MgZnO₂ in Pmc2₁, C-for-O substitution, ordered alloy, Wyckoff position 2a, neighbors: 2 Mg + 2 Zn, mean distance 1.98 Å by DD-RSH-CAM → C–O nearest-neighbour bond length for charge +6 1.27 Å, C displacement from the ideal lattice site, charge state +6 2.11 Å, C–O nearest-neighbour bond length for charge +4 1.26 Å, C displacement from the ideal lattice site, charge state +4 2.09 Å, C–O nearest-neighbour bond length for charge +3 1.27 Å, C displacement from the ideal lattice site, charge state +3 2.25 Å
zirconium silicate in I4₁/amd, C-for-Si substitution by r²SCAN (remark: this charge state isn't settled) → C–O nearest-neighbour bond length for charge -2 1.39 Å, C displacement from the ideal lattice site, charge state -2 1.24 Å